Computed values

compound & space group & functional & mean electron effective mass [m_e] \\
\hline
HfMgTl2S4 & I-42m, tetragonal & r2SCAN+rVV10 & 0.35 \\
CdCu2SiS4 & Pmn2_1, orthorhombic & r2SCAN & 0.24 \\
ordered BiI0.5Br0.5 & C2/m, monoclinic & r2SCAN+rVV10 & 0.20 \\
Ge2Te3Br4 & P-3m1 & r2SCAN & 0.36 \\
Tl2CdBr8 & P-3 & r2SCAN & 0.32 \\
Sr2BaSiO & Imma, orthorhombic & r2SCAN & 0.57 \\
AlAsO4 & Cmmm, orthorhombic & r2SCAN & 0.34 \\
Cu2BaS2 & I4/mmm, tetragonal & r2SCAN+rVV10 & 0.31 \\
SnCsCl3 & R3c, rhombohedral & r2SCAN+rVV10 & 1.05 \\
Al2SrC2 & P-3m1, trigonal & r2SCAN+rVV10 & 0.37 \\
Cr3BiSe6 & C2/m, monoclinic & r2SCAN+rVV10 & 0.22 \\
LuYB2O6 & R-3, rhombohedral & r2SCAN & 1.18 \\
Li5AlS4 & P21/m & r2SCAN & 0.51 \\
CuYBaTe3 & Cmcm, orthorhombic & r2SCAN+rVV10 & 0.51 \\
NiMnIn2O6 & P21/c & r2SCAN+U & 1.57 \\
MnLiSb & P4/nmm, tetragonal & r2SCAN+rVV10 & 1.48 \\
Sr3SiO5 & P4/ncc & r2SCAN & 0.43 \\
In3Si2H2S3 & P2_1/m, monoclinic & r2SCAN+rVV10 & 0.38 \\
ordered TeI0.5Br0.5 & C2/m, monoclinic & r2SCAN & 0.37 \\
lithium niobite (NbLiO2) & - & r2SCAN & 2.71 \\
Mn3Ge2Te5 & P-3m1, trigonal & r2SCAN+rVV10 & 0.55 \\
CdSb2S3Br2 & C2/m & r2SCAN+D4 & 0.42 \\
Ge2TeI2 & R-3m & r2SCAN & 0.60 \\
In2MgSe4 & R-3m, rhombohedral & r2SCAN & 0.15 \\